Simulation summary

Calculations on Ge$_{3}$Se$_{4}$ [Pm] with r2SCAN+rVV10 yield a net magnetic moment of 0.00 μB per atom.